Calculated properties

Within r²SCAN, FeSi2 [Fmmm, #69] is found to have an electronic DOS in a window of about ±0.4 eV centered on the Fermi energy of 0.250 states/eV per atom, a max. Γ phonon freq. (computed cell) of 426.7 cm^-1 and a highest spin moment of any atom of 1.449 μB.
SnPbGe2 [Pmc21] (+1.6% biaxial strain in the (001) plane) was studied in r²SCAN, where its lowest ω_opt(Γ) (< 0 if imaginary) equals 29.52 cm^-1.
Sc2TaC2 [C2/c, #15] was studied in MACE-MPA-0 (machine-learned potential), where its E_form equals -0.66 eV atom⁻¹.
MgRuCoSi [F-43m] was studied in SevenNet-0 (machine-learned potential), where its G_H equals 50.15 GPa, its VRH Young's modulus equals 138.6 GPa, its elastic modulus C11 equals 270.5 GPa, its elastic modulus C12 equals 157.9 GPa, its elastic modulus C44 equals 46.43 GPa and its VRH Poisson's ratio equals 0.382.
Within optB86b-vdW, MgRhCuIn [Pmmm, #47] is found to have a volume of 15.8 Å3/atom.
Within vdW-DF-cx, LaY3Sb2Se2 [Pm, #6] (under biaxial strain of -1.5% in the (100) plane) is found to have a volume of 27.0 Å3/atom.
ScRhNiLi [F-43m, #216] (cell parameters taken from ScRhNiZn) was studied in r²SCAN, where its electronic DOS in a window of about ±0.2 eV centered on the Fermi energy equals 0.341 states/eV per atom, its Fermi velocity averaged over the Fermi surface equals 6.842 10⁵ m/s and its highest spin moment of any atom equals 0.000 μB.
Within r²SCAN, Ti2Ru3IrAl2 [I-4m2, #119] is found to have an electronic DOS in a window of about ±0.2 eV centered on the Fermi energy of 0.492 states/eV per atom.
GaSCl [R3m, #160] was studied in HSE06+BSE, where its ground-state direct-exciton binding energy equals 0.372 eV, its lowest dipole-allowed exciton energy equals 3.595 eV and its index of refraction n at a wavelength of 589 nm accounting for electron-hole attraction equals 2.259.
Within LAK, CuAlSnS4 [I-4, #82] (cell parameters taken from CuAlSnSe4) is found to have a computed bandgap energy of 1.21 eV.
Within PET-OMat-S (machine-learned potential), CrB-type ZrAl is found to have a lowest ω_opt(Γ) (< 0 if imaginary) of 117.7 cm^-1.
Within PBEsol, CuIn3N2S2 [P-4m2, #115] is found to have an E_form of -0.22 eV atom⁻¹.
Within PBEsol, Zr2TaSe4Te2 [C2/m, #12] is found to have an electronic DOS in a window of about ±0.4 eV centered on the Fermi energy of 0.419 states/eV per atom and a max. Γ phonon freq. (computed cell) of 247.7 cm^-1.
NaSbS3 [Cmc21, #36] was studied in rVV10, where its volume equals 23.8 Å3/atom.
Within BEEF-vdW, TiNb2Ga [P42/mmc] is found to have a volume of 17.1 Å3/atom.
Within r2SCAN+SOC, SrLaFe2O6 [Fm-3m, #225] is found to have an electronic DOS in a window of about ±0.4 eV centered on the Fermi energy of 0.242 states/eV per atom, a highest spin moment of any atom of 3.552 μB and a maximum magnitude of the site-projected orbital moment of 0.026 μB.